- LaPbSOCl (Pm): SevenNet-0+D3(BJ) (machine-learned potential) (remark: doubtful: the cell and its end members may not have kept one structure) mixing energy relative to LaPbO₂Cl and LaPbS₂Cl in the P21/m structure 22.87 meV atom⁻¹